MnPd₈ [C2/m, no. 12] by r2SCAN -> volume 14.9 Å^3/atom
MnN₂Sr [P1̄, no. 2] by r2SCAN -> volume 16.3 Å^3/atom
CrNb12O9 [I4mm] by r2SCANh -> volume 13.3 Å^3/atom
AlInN₄Sn₃ [P3m1, no. 156] by r2SCAN+rVV10 -> volume 20.0 Å^3/atom